{"compound": "TiRhPtAu", "space_group": "I-4m2", "method": "hybrid DFT (HSE06)", "theoretical VBM–CBM gap [eV]": 0.0}
{"compound": "CoPt₃(112̄0) surface", "space_group": "R3̄m, No. 166", "system": "t_film = 13.6 Å", "method": "DFT-PBEsol", "theoretical VBM–CBM gap [eV]": 0.0}
{"compound": "Ta₂AlO₆(001) surface", "space_group": "P4₂/mnm, No. 136", "system": "t_film = 13.4 Å", "method": "DFT-PBEsol", "theoretical VBM–CBM gap [eV]": 0.0}
{"compound": "ilmenite NiTiO3", "space_group": "R-3", "method": "HISS", "remark": "not the ground state", "theoretical VBM–CBM gap [eV]": 5.0}
{"compound": "PtSe(101) surface", "space_group": "P4₂/m, No. 84", "system": "t_film = 9.6 Å", "method": "hybrid DFT (HSE06)", "theoretical VBM–CBM gap [eV]": 0.9}
{"compound": "TiCl₂", "space_group": "R3m, No. 160", "method": "r²SCAN+rVV10", "theoretical VBM–CBM gap [eV]": 0.9}
{"compound": "LaAu₂ZnGa", "space_group": "F222, No. 22", "method": "r²SCAN+SOC", "theoretical VBM–CBM gap [eV]": 0.0}
{"compound": "Hf2MoRu", "space_group": "P4/mmm", "system": "(110) surface, 6.8 Å film", "method": "r²SCAN+SOC", "theoretical VBM–CBM gap [eV]": 0.0}